DFT results

HISS run on Fe5Co2Pd2Ni (P4/mmm), Mn substituting for Fe (next to 4 Co, 4 Fe and 4 Pd), with 20% manganese (remark: doubtful: the cell isn't fully relaxed) finished: DOS within ~0.4 eV of E_F = 0.211 states/eV per atom, spin polarisation of the electronic states near the Fermi level = 6.63 %, total spin magnetic moment of the cell = 23 Bohr magnetons, maximum local spin moment = 4.244 Bohr magnetons
DFT-HSE06 run on CuAsSe2, (100) film, about 8 Å thick (on the ordered crystal's own axes) finished: computed band gap = 0.88 eV
DFT-HSE06 run on CrB-type vanadium monoboride (Cmcm) finished: DOS within ~0.2 eV of E_F = 0.225 states/eV per atom, avg. Fermi velocity v_F = 4.967 10⁵ m/s
HSE06+D3(BJ) run on WMoS2Se2 (Pmc21) (remark: doubtful: it includes the strain energy of another functional's geometry) finished: E_f = -0.85 eV per atom
DFT-HSE06 run on Ta2CrCo3 (R-3m) finished: DOS within ~0.4 eV of E_F = 0.554 states/eV per atom
r2SCAN+rVV10 run on (010)-oriented La5CoAu2 surface (Pbam), thickness t = 18.6 Å finished: work function = 2.77 eV
DFT-HSE06 run on Sn2S3Se (C2), Te substituting for S (site 2 of 2), 1 in 18 finished: computed largest eigenvalue gap in the neighborhood of the Fermi level = 2.410 eV, computed HOMO-LUMO energy gap ΔE_HL = 2.410 eV
DFT-PBEsol run on (100)-oriented TiMoAl2 surface (Imm2), thickness t = 12.2 Å finished: work function = 4.13 eV
DFT-HSE06 run on CsHg2InTe4 (I222) finished: computed largest eigenvalue gap in the neighborhood of the Fermi level = 2.192 eV, computed HOMO-LUMO energy gap ΔE_HL = 2.192 eV
DFT-PBEsol run on BaPdI4O12 (P1), F substituting for O (site 4 of 12), with 4.17% fluorine (remark: doubtful: the result may have an error that comes from the set-up or the analysis) finished: maximum local spin moment = 0.137 Bohr magnetons
DFT-HSE06 run on Mg4Zn3CdS8 (P1) finished: mean Zn–neighbor distance (4 nearest neighbors) = 2.374 Å
DFT-PBEsol run on (10-11)-oriented Mn2ZnO6 surface (P-31m), thickness t = 11.9 Å finished: magnetic moment per atom = 0.44 μB per atom
DFT (LDA) run on NaCd2InS4 (I-42m) finished: computed minimum direct band gap = 1.200 eV
DFT-HSE06 run on potassium cadmium trichloride (Imma), Zn substituting for Cd, 1 out of 6 finished: computed largest eigenvalue gap in the neighborhood of the Fermi level = 4.083 eV, computed HOMO-LUMO energy gap ΔE_HL = 4.083 eV
HSEsol run on ScAgAs2 (P4/nmm) finished: DOS within ~0.2 eV of E_F = 0.226 states/eV per atom
HSE12s run on (11-20)-oriented CoPt3 surface (R-3m), thickness t = 8.2 Å (remark: doubtful: it includes the strain energy of another functional's geometry) finished: surface energy γ = 2.12 J m-2